Computed values

| Crystal | Space group | Theory | Remark | Mixing energy relative to GeSi₇ and SnSi₇ in the Cmm2 structure [meV atom⁻¹] |
|---|---|---|---|---|
| SnGe₂Si₂₁ | Cmm2, No. 35 | LDA | doubtful: it includes the strain energy of another functional's geometry | 1.744 |